DFT results

compound	space group	case	functional	remark	calculated bandgap energy [eV]
IrCo5Al6 (010)	Cmmm	t_film = 18.2 Å	DFT-HSE06	-	0.00
CaAg2ZnF8 (010)	C2/m	t_film = 6.9 Å	r²SCAN+D3(BJ)	doubtful: the gap is so narrow that the bands may be crossed or inverted	0.07
Y3AlSe2	-	(001)-oriented film, roughly 13 angstroms thick, using the ordered phase's crystallographic axes, outermost yttrium atoms replaced by scandium	DFT-HSE06	-	0.00
BeCd3S2Te2 (11-20)	R3m	t_film = 6.3 Å	HSE12	-	2.77
CaZnSn	Pnma	(001) surface, 15.9 Å film	DFT-HSE06	-	0.00
Sb2SnSe5	P1	-	DFT-r2SCAN	-	1.72
CaPd2Sn	-	(001)-oriented film, roughly 11 angstroms thick, using the ordered phase's crystallographic axes, outermost calcium atoms replaced by strontium	DFT-HSE06	-	0.00
Sr3In4O9	R32	-	DFT-r2SCAN	-	2.17
ZrNb3N4	P-6m2	-	vdW-DF3-opt1	-	0.00
LaPtPdIn (11-20)	P-6m2	t_film = 11.5 Å	DFT-HSE06	-	0.00
MgZnSn2Te4	Fmm2	-	DFT-HSE06	-	0.79
TiGe (001)	Cmcm	t_film = 5.5 Å	r²SCAN+SOC	-	0.00
In4AlPSb4	I-4m2	-	DFT-PBEsol	-	0.00
InAlS2Se	Cmc21	-	DFT-r2SCAN	-	2.20
MgSnP	-	(100)-oriented film, ≈9-Å-thick layer, indices in the ordered crystal's lattice basis	rVV10	-	0.00
Ba3BiAsS8	P3m1	-	DFT-HSE06	-	1.46
Hg3ZrSe2Br6	P21/c	(001) surface, 20.3 Å film	DFT-HSE06	-	2.31
BaMg2AgSi (100)	I4mm	t_film = 6.8 Å	DFT-HSE06	-	0.00
Ta3W4Cr (110)	P4/mmm	t_film = 11.1 Å	DFT-PBEsol	-	0.00
ScAl2Si	I-4m2	-	HISS	-	0.00
In4PAs3 (10-10)	R-3m	t_film = 5.7 Å	DFT-HSE06	-	0.00
NbCo4Al5 (110)	P4/mmm	t_film = 8.0 Å	DFT-HSE06	-	0.00
In3GaSe3S	Cm	-	HSE06+D3(BJ)	-	1.12
IrRh4	-	(110)-oriented film, approximately 8 Å thick, {210} in cubic notation, with platinum replacing the outermost rhodium	DFT-HSE06	-	0.00
HfTe	P4/nmm	2D sheet, 3-layer-thick film	r²SCAN+D3(BJ)	-	0.00
Rb2SrSn2Se4	C2/m	(010) surface, 6.3 Å film	DFT-PBEsol	-	1.54
GaAl2Se3	C2/m	-	HSE06+D3	doubtful: the cell may not be fully relaxed	2.51
Zr3TiSe8	R-3m	-	HSE06+D3	-	0.64
Hf4NbN5 (001)	I4/m	t_film = 9.0 Å	DFT-HSE06	-	0.00
GaAl3P2As2	P3m1	-	DFT (LDA)	-	1.23
MnTa2S6	C2/m	2D sheet, 2-layer-thick film	DFT (LDA)	-	0.00
Au2In (101)	I4/mcm	t_film = 6.8 Å	GAM	-	0.00